formula & system & theory & remark & mean effective coordination number of Ca & mean bond length of Ca [Å] & mean Bader charge of Ca [e] & mean change in the bond vectors far from the dopants [Å] \\
\hline
free-standing wurtzite (P6_3mc) ZnO(0001) slab with 7 cation layers & 2×2 cell, 2 pairs of OH⁻ (+ face) and H⁺ (− face), 1 Zn → Ca per 36 Å² cell, dopants mid-film in the middle layers & r²SCAN+rVV10 & not checked against measurements & 4.0 & 2.164 & 1.52 & 0.02 \\